{"compound": "C3 N2 Ti8(110) surface", "space_group": "C2/m, no. 12", "system": "10.2 Å film", "method": "DFT (r2SCAN)", "work function [eV]": 3.26}
{"compound": "Pt3PdCoNiSi6", "space_group": "Pm", "method": "HISS", "remark": "doubtful", "energy of mixing from Pt3PdNi2Si6 and Pt3PdCo2Si6 in the Pmm2 structure [meV/atom]": -27.21}
{"compound": "hafnium titanium tantalum nitride (Hf2TiTaN)", "space_group": "P4/mmm, no. 123", "system": "neutral antisite Hf on the Ta sublattice (HfTa), 30-atom cell", "method": "DFT (PBEsol)", "density of states within about 0.4 eV of the Fermi level [states/eV per atom]": 0.771}
{"compound": "Ba4SrCaN2Bi2", "space_group": "Cmmm", "method": "GAM", "volume [Å³ per atom]": 33.9}
{"compound": "Ni-Cu-Al compound Ni3CuAl2", "space_group": "Cmmm, no. 65", "system": "(100) surface, 6.9 Å film", "method": "MS-B86bl", "work function [eV]": 4.40}
{"compound": "Mg2Sn2GeO8", "space_group": "C2/m", "system": "Sb substituting for Sn, 1 in 4", "method": "r2SCAN+D3(BJ)-ATM", "substitution energy [eV]": 2.27}
{"compound": "lanthanum gold aluminum silicide (La2Au4Al3Si)", "space_group": "P-4m2, no. 115", "system": "neutral antisite Si on the Au sublattice (SiAu) (site 1 of 3), 30-atom cell", "method": "hybrid DFT (HSE06)", "density of states within about 0.4 eV of the Fermi level [states/eV per atom]": 0.343}
{"compound": "LiMnF4", "space_group": "P21/c", "system": "(010) surface, 9.3 Å film", "method": "r2SCAN+rVV10", "electron affinity [eV]": 5.81}
{"compound": "Sn5BiSe6", "space_group": "C2/m", "system": "(010) surface, 6.2 Å film", "method": "hybrid DFT (HSE06)", "remark": "doubtful", "work function [eV]": 4.08}
{"compound": "B2 In3 Rh6 Sn2", "space_group": "P-62m, no. 189", "system": "neutral vacant Sn site (VSn), 26-atom cell", "method": "DFT (r2SCAN)", "density of states within about 0.4 eV of the Fermi level [states/eV per atom]": 0.441}
{"compound": "AuCu5", "system": "(10-10) film, about 12 Å thick ({11-20} on the underlying hexagonal axes), with Ag for the outermost Cu", "method": "DFT (r2SCAN)", "density of states within about 0.2 eV of the Fermi level [states/eV per atom]": 0.247}
{"compound": "Hf-Mn-Ir compound Hf2MnIr", "space_group": "Fm-3m, no. 225", "system": "neutral vacant Hf site (VHf), 32-atom cell, from the pure elements", "method": "AM05", "remark": "doubtful: it includes the strain energy of another functional's geometry", "formation energy [eV]": 4.69}
{"compound": "ScTiSnN", "space_group": "P63mc", "system": "(10-10) surface, 13.7 Å film", "method": "MACE-MPA-0 (machine-learned potential)", "surface energy [J/m²]": 1.56}
{"compound": "Zr4CrZn3", "space_group": "P4/mmm", "system": "(110) surface, 11.6 Å film", "method": "hybrid DFT (HSE06)", "density of states within about 0.2 eV of the Fermi level [states/eV per atom]": 0.349, "spin polarisation near the Fermi level [%]": -27.60, "largest spin moment on one atom [μB]": 3.544}
{"compound": "B1 C3 V2 W2", "space_group": "Cm, no. 8", "method": "SCAN", "density of states within about 0.4 eV of the Fermi level [states/eV per atom]": 0.468}
{"compound": "Pt2Al3", "space_group": "P-3m1", "system": "W substituting for Al (11-fold site), 1 in 27", "method": "DFT (LDA)", "remark": "doubtful: it includes the strain energy of another functional's geometry", "substitution energy [eV]": 3.49}
{"compound": "magnesium titanium carbide (MgTi2C)", "space_group": "R3m, no. 160", "system": "(11-20) surface, 7.7 Å film", "method": "DFT (PBEsol)", "surface energy [J/m²]": 2.22}
{"compound": "In2 S2 Se1", "space_group": "C2/c, no. 15", "system": "In-site Hg (HgIn), 1 in 12", "method": "DFT (PBEsol)", "density of states within about 0.4 eV of the Fermi level [states/eV per atom]": 0.501}
{"compound": "P1 Rb12 Te11 Zn6", "space_group": "P1, no. 1", "method": "DFT (r2SCAN)", "largest spin moment on one atom [μB]": 0.447}
{"compound": "Bi2 O9 Si3", "space_group": "P6_3/m, no. 176", "system": "O-site Se (SeO) (next to 2 Si), 1 in 18", "method": "revTPSS", "remark": "doubtful: it includes the strain energy of another functional's geometry", "substitution energy [eV]": 4.66}
{"compound": "Zr-Ni-In compound ZrNi2In5", "space_group": "I4/mmm, no. 139", "method": "DFT (PBEsol)", "calculated band gap [eV]": 0.00}
{"compound": "W3Se3S2Te", "space_group": "Cm", "method": "PET-OMat-S+D3(BJ) (machine-learned potential)", "bulk modulus [GPa]": 55}
{"compound": "Ti2Nb2Ge7Si", "space_group": "C2", "system": "neutral Ge-on-Nb antisite (next to 9 Ge and 1 Si), 24-atom cell, from the pure elements", "method": "DFT (r2SCAN)", "formation energy [eV]": 4.06}
{"compound": "rhodium silicide (Rh3Si)", "space_group": "I4/mcm, no. 140", "system": "(101) surface, 10.8 Å film", "method": "HSEsol", "remark": "doubtful: it includes the strain energy of another functional's geometry", "surface energy [J/m²]": 2.37}